Computed values

HCOO on ethylbenzene-modified Mo(110) (1.7 ethylbenzene molecules nm⁻²), 1.75 nm² cell, PhEt: ethylbenzene | rev-vdW-DF2 (remark: this method missed its lab check on clean surfaces; the search may have missed a lower arrangement of the layer) | reaction energy to form it from the gases H$_2$O, CH$_4$ and H$_2$: -0.26 eV
first TS of the aqueous Si(OH)$_3$-OSi(OH)$_3$ + H$_2$SO$_4$ reaction (Si-O bond breaking, cluster model of SiO$_2$), 3 further explicit waters, etchant at 1 mol/L, its parts already together, associative path; at this point: Si-O forms and H transfer | B3LYP-D4/C-PCM | Si–O distance to the leaving group: 1.636 Å | magnitude of the imaginary vibrational frequency: 88 cm⁻¹ | length of the partially formed Si-O bond: 2.188 Å | bond angle between the attacking and departing groups: 81 degrees